{"compound": "10H-silicon carbide", "space_group": "No. 156", "system": "+0.5% uniaxial strain parallel to [0001]", "method": "DFT-r2SCAN", "average lateral strain [%]": -0.039}
{"compound": "rhombohedral Ga3AlP4", "space_group": "No. 160", "system": "-2.4% uniaxial strain parallel to [0001]", "method": "DFT-PBEsol", "average lateral strain [%]": 0.498}
{"compound": "Cs2LiInCl6", "space_group": "P-3m1", "system": "+0.75% uniaxial strain along [1-100]", "method": "DFT-HSE06", "average lateral strain [%]": -0.177}
{"compound": "rhombohedral Sn5SSe3Te", "space_group": "No. 160", "system": "+1.5% uniaxial strain parallel to [0001]", "method": "DFT-r2SCAN", "average lateral strain [%]": -0.326}
{"compound": "tetragonal Sc3InN4", "space_group": "No. 123", "system": "+1.5% uniaxial strain parallel to [001]", "method": "DFT-r2SCAN", "average lateral strain [%]": -0.356}
{"compound": "tetragonal MgZr2Rh", "space_group": "No. 99", "system": "+0.5% uniaxial strain parallel to [110]", "method": "DFT-r2SCAN", "average lateral strain [%]": -0.168}
{"compound": "wurtzite gallium phosphide", "space_group": "No. 186", "system": "+1.6% uniaxial strain parallel to [11-20]", "method": "DFT-r2SCAN", "average lateral strain [%]": -0.337}
{"compound": "tetragonal SrCu2O2", "space_group": "No. 141", "system": "+2% uniaxial strain parallel to [001]", "method": "DFT-r2SCAN", "average lateral strain [%]": -0.944}
{"compound": "rhombohedral In4Se3S", "space_group": "No. 160", "system": "+0.5% uniaxial strain parallel to [11-20]", "method": "r2SCAN+D3(BJ)", "average lateral strain [%]": -0.138}
{"compound": "hexagonal Co3Si", "space_group": "No. 194", "system": "+2.4% uniaxial strain parallel to [0001]", "method": "DFT-r2SCAN", "average lateral strain [%]": -0.511}
{"compound": "tetragonal BaZnGa2Al", "space_group": "No. 119", "system": "+1% uniaxial strain parallel to [001]", "method": "DFT-r2SCAN", "average lateral strain [%]": -0.316}
{"compound": "tetragonal Ba3CaSe4", "space_group": "No. 123", "system": "-1.5% uniaxial strain parallel to [110]", "method": "DFT-r2SCAN", "average lateral strain [%]": 0.213}